First-principles data

When NaMgInBr6 (P-31c) is calculated with r2SCAN+rVV10, the formation energy is -1.4 eV/atom.
When Sr3Cr2O6 (I4/mmm) is calculated with r2SCAN+U, the magnetic moment is 0.0 μB/atom.
When Ca2TmPaO6 (R3) is calculated with HSE (remark: 4f levels left out), the computed band gap is 5.4 eV.
When SrRuN3 (P2/m) is calculated with r²SCAN, the nearest neighbours (N–N) is 1.20 Å, the nearest neighbours (Ru–N) is 1.85 Å and the nearest neighbours (Sr–N) is 2.69 Å.
We ran r²SCAN on LaMn4Sb12 (Im-3) and found that its volume is 26 Å³/atom.
When K2WF6 (C2/m) is calculated with r2SCAN+U shifted to the HSE06 gap, the refractive index at 589 nm (at 27° from c) is 1.54, the refractive index at 589 nm (at 28° from a) is 1.57 and the refractive index at 589 nm (at 4° from b) is 1.57.
We ran r2SCAN+U on LiMnVO4 (Cmcm) and found that its distance to the next valence band of its spin is 0.00 eV.
When RaAm(CO3)2F (R-3m) is calculated with r2SCAN shifted to the HSE06 gap, the onset of direct absorption at 1 per μm is 3.39 eV, the computed onset above band gap is 0.17 eV, the onset of direct absorption at 10 per μm is 3.39 eV, the direct absorption at 589 nm is 0.00 per μm and the efficiency of an ideal solar cell 0.5 μm thick by direct absorption is 1.5 %.
When Sc2Ni2Ga (Cmmm) is calculated with r²SCAN, the electrons per atom (filled shells, Sc 3d) is 1.9, the band centre from the Fermi level (filled shells, Sc 3d) is -2.16 eV, the electrons per atom (filled shells, Ni 3d) is 8.9, the band centre from the Fermi level (filled shells, Ni 3d) is -2.10 eV, the electrons per atom (filled shells, Ga 4s) is 1.3 and the band centre from the Fermi level (filled shells, Ga 4s) is -6.50 eV.
We ran r²SCAN on La2Zn2N3 (C2/m) and found that its interband ε2 (0.5 eV) is 0.00, its interband ε2 (0.75 eV) is 0.05, its interband ε2 (1 eV) is 0.78, its interband ε2 (1.25 eV) is 1.7, its interband ε2 (1.5 eV) is 3.6 and its interband ε2 (2 eV) is 2.8.
We ran r2SCAN+U+rVV10 on KTi2Br7 (P21/m) and found that its magnetic moment is 0.0 μB/atom.
We ran r²SCAN on SrTeO4 (P2/c) and found that its formation energy is -1.9 eV/atom.
We ran r²SCAN on MgAl2O4 (P3m1) and found that its energy above hull is 25 meV/atom, its cohesive energy is 6.12 eV/atom and its density is 3.59 g/cm³. In experiments on MgAl2O4 (Fd-3m), the cohesive energy is 6.101 eV per atom. In experiments on MgAl2O4 (spinel, Fd-3m), the density is 3.58 g/cm³.
We ran r²SCAN on Sc4BBr3Cl2 (C2/m) and found that its reflectance (450 nm) is 16 %, its reflectance (550 nm) is 24 %, its reflectance (633 nm) is 30 % and its reflectance (650 nm) is 30 %.
When Pb3MgCl8 (R-3m) is calculated with r2SCAN+SOC, the r2SCAN gap with the coupling is 3.13 eV.
When NiPdPt2 (P4/mmm) is calculated with r²SCAN, the states at Fermi level with spin-orbit coupling is 1.29 per eV per atom.
We ran r2SCAN+rVV10 on Sn2BiSb2 (R-3m) and found that its mean Bader charge (Sn) is 0.19 e, its mean Bader charge (Bi) is 0.27 e and its mean Bader charge (Sb) is -0.33 e.
We ran r²SCAN on EuNp4N5 (R-3m) and found that its volume is 15 Å³/atom.
When Sn(BF4)F (Cc) is calculated with r2SCAN+rVV10 shifted to the HSE06 gap, the onset of direct absorption at 1 per μm is 6.10 eV, the computed onset above band gap is 0.24 eV, the onset of direct absorption at 10 per μm is 6.16 eV, the direct absorption at 589 nm is 0.00 per μm and the efficiency of an ideal solar cell 0.5 μm thick by direct absorption is 0.0 %.
When Cm5Ru2O12 (C2/m) is calculated with r2SCAN shifted to the HSE06 gap, the refractive index at 589 nm (at 21° from c) is 2.90, the refractive index at 589 nm (at 39° from a) is 3.26 and the refractive index at 589 nm (along b) is 3.97.
When Rh5Ge2Si (Pbam) is calculated with r²SCAN, the absorption of a small sphere in water (400 to 700 nm) is 14 μm²/μm³ and the absorption of a small sphere in water (700 to 1350 nm) is 4.1 μm²/μm³.
When SrLaMgTaO6 (Pc) is calculated with r²SCAN, the gap slope with pressure is 3.9 meV/GPa, the computed gap slope with log volume is -0.59 eV, the computed least direct gap slope with log volume is -0.59 eV and the hydrostatic bulk modulus is 149 GPa.
When Na2Ga2GeS6 (Fdd2) is calculated with r²SCAN, the hole mass (along a) is 1.3 m_e, the hole mass (along c) is 2.2 m_e and the hole mass (along b) is 3.5 m_e.
When Ba2MgPuO6 (Fm-3m) is calculated with HSE, the computed band gap is 2.7 eV.